Simulation summary

CrNbTe5 (P21/m, No. 11), scheme: MBD-FI, parts: layers by HSE06 without dispersion (on r2SCAN+rVV10's structures) -> HSE06 exfoliation energy without dispersion correction 0.8 meV/Å²
VOBr (Pmmn), scheme: MBD-FI, parts: layers by HSE06 without dispersion (on r2SCAN+U+rVV10's structures) -> HSE06 exfoliation energy without dispersion correction -2.6 meV/Å²
SbPO4 (P21/m, No. 11), scheme: MBD-FI, parts: layers by HSE06 without dispersion (on r2SCAN+rVV10's structures) -> HSE06 exfoliation energy without dispersion correction 7.1 meV/Å²
HfSe3 (P21/m), scheme: MBD-FI, parts: layers by HSE06 without dispersion (on r2SCAN+D4's structures) -> HSE06 exfoliation energy without dispersion correction -0.7 meV/Å²
GeSb2Te4 (R3m), scheme: MBD-FI, parts: layers by HSE06 without dispersion (on r2SCAN+rVV10's structures) -> HSE06 exfoliation energy without dispersion correction 1.8 meV/Å²
TaPtTe5 (Cmcm), scheme: MBD-FI, parts: layers by HSE06 without dispersion (on r2SCAN+rVV10's structures) -> HSE06 exfoliation energy without dispersion correction 0.7 meV/Å²
Tl2CO3 (C2/m), scheme: MBD-FI, parts: layers by HSE06 without dispersion (on r2SCAN+rVV10's structures) -> HSE06 exfoliation energy without dispersion correction -1.8 meV/Å²
ZnRe2O8 (P-3m1, No. 164), scheme: MBD-FI, parts: layers by HSE06 without dispersion (on r2SCAN+rVV10's structures) -> HSE06 exfoliation energy without dispersion correction 2.2 meV/Å²
Ni(ClO4)2 (R-3), scheme: MBD-FI, parts: layers by HSE06 without dispersion (on r2SCAN+U+rVV10's structures) -> HSE06 exfoliation energy without dispersion correction -5.3 meV/Å²
ZrSBr (Pmmn, No. 59), scheme: MBD-FI, parts: layers by HSE06 without dispersion (on r2SCAN+rVV10's structures) -> HSE06 exfoliation energy without dispersion correction -2.8 meV/Å²
AlGeSe3 (P-31m, No. 162), scheme: MBD-FI, parts: layers by HSE06 without dispersion (on r2SCAN+D4's structures) -> HSE06 exfoliation energy without dispersion correction -1.8 meV/Å²
CdI2-type MnI2, scheme: MBD-FI, parts: layers by HSE06 without dispersion (on r2SCAN+rVV10's structures) -> HSE06 exfoliation energy without dispersion correction -1.3 meV/Å²
Hg2SiO4 (Fddd, No. 70), scheme: MBD-FI, parts: layers by HSE06 without dispersion (on r2SCAN+D4's structures) -> HSE06 exfoliation energy without dispersion correction 21.3 meV/Å²
beta-FeSe (P4/nmm, No. 129), scheme: MBD-FI, parts: layers by HSE06 without dispersion (on r2SCAN+rVV10's structures) -> HSE06 exfoliation energy without dispersion correction -4.1 meV/Å²
NbS3-I, scheme: MBD-FI, parts: layers by HSE06 without dispersion (on r2SCAN+D4's structures) -> HSE06 exfoliation energy without dispersion correction -2.4 meV/Å²
ScIn2Se4 (R-3m, No. 166), scheme: MBD-FI, parts: layers by the tool for HSE06 with many-body dispersion -> HSE06 exfoliation energy without dispersion correction 1.0 meV/Å²
2H-NbSe2 (P63/mmc, No. 194), scheme: MBD-FI, parts: layers by HSE06 without dispersion (on r2SCAN+rVV10's structures) -> HSE06 exfoliation energy without dispersion correction -2.4 meV/Å²
InAsSe (Pnma, No. 62), scheme: MBD-FI, parts: layers by the tool for HSE06 with many-body dispersion -> HSE06 exfoliation energy without dispersion correction 0.6 meV/Å²
GeAs2Te4 (R-3m, No. 166), scheme: MBD-FI, parts: layers by HSE06 without dispersion (on r2SCAN+rVV10's structures) -> HSE06 exfoliation energy without dispersion correction -0.2 meV/Å²
InSbSe3 (Cmc21, No. 36), scheme: MBD-FI, parts: layers by the tool for HSE06 with many-body dispersion -> HSE06 exfoliation energy without dispersion correction -2.3 meV/Å²
Nb3Te4Se2 (C2/m, No. 12), scheme: MBD-FI, parts: layers by HSE06 without dispersion (on r2SCAN+rVV10's structures) -> HSE06 exfoliation energy without dispersion correction 3.5 meV/Å²
In3Te4 (R-3m, No. 166), scheme: MBD-FI, parts: layers by the tool for HSE06 with many-body dispersion -> HSE06 exfoliation energy without dispersion correction -1.9 meV/Å²
SrSb2O4 (C2/m, No. 12), scheme: MBD-FI, parts: layers by HSE06 without dispersion (on r2SCAN+rVV10's structures) -> HSE06 exfoliation energy without dispersion correction -2.2 meV/Å²
Na2Mg(SO3)2·2H2O (P-1, No. 2), scheme: MBD-FI, parts: layers by HSE06 without dispersion (on r2SCAN+rVV10's structures) -> HSE06 exfoliation energy without dispersion correction 18.7 meV/Å²